Simulation summary

At the DD-PBE0 on HSE06 geometries level, the Sn(Ga)–Fe(Ga) complex in wurtzite gallium nitride (charge 0, spin 2, about Cs symmetry, nucleus: Ga with 4 N at 1.90 to 1.97 Å, 3.2 Å from the atom with the most spin, mean of 2 alike) shows a ⁶⁹Ga quadrupole coupling constant of -11.9 MHz and an integrated spin magnetization in the atom's Voronoi volume of 0.007 electrons.
According to hybrid DFT (HSE06), a vanadium-for-Ga substitution in beta-gallium oxide (charge +1, spin 1/2, on the Ga site with 6 O at a mean 2.00 Å, about Cs symmetry, nucleus: Ga with 6 O at 1.92 to 2.15 Å, 3.15 Å from the atom with the most spin, mean of 2 alike) has a ⁶⁹Ga quadrupole coupling constant of 12.5 MHz, an asymmetry parameter η of 0.39 and an integrated spin magnetization in the atom's Voronoi volume of 0.000 electrons.